Calculated properties

DFT (PBEsol) predicts that TaVCo4 in F-43m (on the lattice of TaNbCo4) has an electronic density of states near the Fermi level (within about 0.2 eV) of 1.757 states/eV per atom and a DOS spin polarization near E$_F$ of -9.13 %.